First-principles data

When hydrogen-doped Ga2O3 in the α (R-3c) phase (H on 2.08% of O sites, 1.3×10²¹ H atoms per cm³) (neutral dopants arranged periodically, fixed undoped r2SCAN cell, without spin-orbit interaction) is calculated with LAK on r2SCAN geometries (remark: not checked against measurements), the Fermi-surface spectral weight of the unfolded band is 62 %, the H-derived fraction of the band at the Fermi level EF is 0.7 % and the Fermi-surface band character from the original atom on the dopant site, before substitution is 1.0 %.